Calculated properties

Bi1 C8 Hf4 Sc6 (No. 10)
functional: DFT (r2SCAN)
formation energy: -0.84 eV per atom

Hf8BC3N4 (R-3m)
functional: DFT-PBEsol
formation energy: -1.44 eV per atom

Ag2 Cr1 O2 (No. 164)
functional: DFT (r2SCAN)
formation energy: -1.33 eV per atom

Cs3 H6 Lu1 (No. 14)
functional: hybrid DFT (HSE06)
formation energy: -0.33 eV per atom

Ir1 Mo1 Pt2 (No. 12)
functional: DFT (r2SCAN)
formation energy: -0.29 eV per atom

Sr12Fe7WO28 (P4mm)
functional: r2SCAN+U
formation energy: -2.51 eV per atom

Be1 Ca2 N2 (No. 72)
functional: DFT (r2SCAN)
formation energy: -1.01 eV per atom

W8HSe16 (P-6m2)
functional: DFT (r2SCAN)
formation energy: -0.53 eV per atom

Bi (P-3m1), no spin
functional: r2SCAN+D4
formation energy: 0.01 eV per atom

Cd1 In4 S4 Se4 Zn1 (No. 6)
functional: r2SCAN+rVV10
formation energy: -0.75 eV per atom

Ba1 La3 N12 Re1 W3 (No. 146)
functional: DFT (r2SCAN)
formation energy: -1.00 eV per atom

Ag2 Hg1 Se3 Sn1 Te1 (No. 8)
functional: r2SCAN+rVV10
formation energy: -0.23 eV per atom

Au2 C2 Si1 Ti4 (No. 194)
functional: DFT (r2SCAN)
formation energy: -0.74 eV per atom

Ta2ReSn (P4/nmm)
functional: DFT (r2SCAN)
formation energy: -0.12 eV per atom

Li₃Cu(C₆H₄O₃N)₄·4H₂O (No. 1)
functional: r2SCAN+D4
formation energy: -0.52 eV per atom

K1 La2 Na1 O8 V2 (No. 99)
functional: SCAN
formation energy: -2.99 eV per atom